Calculated properties

Within PBEsol, TiAu2Al in Fm-3m is found to have a density of states within about 0.2 eV of the Fermi level of 0.567 states/eV per atom, a mean Fermi velocity of 4.320 10⁵ m/s, a shear modulus (Hill average) of 30.07 GPa, a Young's modulus (Hill average) of 84.81 GPa, an elastic constant C11 of 167.3 GPa and an elastic constant C12 of 152.6 GPa. When MoB2 (phase not stated) at ambient pressure is measured, the Young's modulus is 569 GPa. AlB2-type molybdenum diboride (15 GPa) was studied in PBEsol, where its density of states within about 0.2 eV of the Fermi level equals 0.459 states/eV per atom, its mean Fermi velocity equals 6.850 10⁵ m/s, its shear modulus (Hill average) equals 192.1 GPa, its Young's modulus (Hill average) equals 493.1 GPa, its elastic constant C11 equals 696.7 GPa and its elastic constant C12 equals 178.7 GPa.